HSE06 predicts that Sr2Pt2In (space group C2/c) (remark: doubtful: it includes the strain energy of another functional's geometry) has a formation energy of -0.90 eV per atom.
HISS gives the (010) surface plane of Ba2ThAg2Se5 (barium thorium silver selenide) (space group C2/m, monoclinic) (film thickness 4.3 Å) an electron affinity of 2.59 eV.